DFT results

Task: estimate the HISS result for Ga2InN5Sc2 (space group No. 12) (fixed Sc2InAl2N5 cell).
Answer: calculated minimum direct energy gap 3.947 eV

Q: What does HSE06 give for Ba2LaSbO6 (space group Fm-3m) (on the lattice of Ba2YSbO6)?
A: The calculated minimum direct energy gap is 6.109 eV.